Cr2Mn [Cmcm] was studied in HSE06, where its computed band gap Eg equals 0.00 eV.